DFT results

## amorphous phase of In-Ga-Zn-O with 1:3:6 cation stoichiometry, O atom (of a hydroxyl; neighbours Zn at 2.00 Å (which has 4 O), Zn at 2.12 Å (5 O), Zn at 2.19 Å (5 O); H at 0.990 Å; 0.99 Å from the defect) at interstitial H (charge +1; as a hydroxyl; nearest metals Zn at 2.4 Å, Zn at 2.5 Å, Zn at 2.6 Å, Zn at 2.8 Å and Zn at 2.9 Å), 1 eV broadening, energy scale calibrated to ZnO's measured peak
LAK with a full core hole on r2SCAN geometries results
remark: not checked against measurements; a learned potential made the glass; includes a lasting rearrangement of the glass
O K-edge absorption cross section at the 1st of 2 peaks: 1.01 Mb
O K-edge XAS peak cross-section (peak 2 of 2): 1.61 Mb

## (111) surface of iridium carrying 3.9 F per nm² on the terrace, etch step *IrF3 + *F → IrF4(g) (the Ir is an adatom, and takes F from the terrace), 1.02 nm² cell
rev-vdW-DF2//r2SCAN+rVV10 results
remark: not checked against measurements
surface reaction energy before product desorption: 0.54 eV
reaction energy to the adsorbed product in its most stable configuration found: 0.46 eV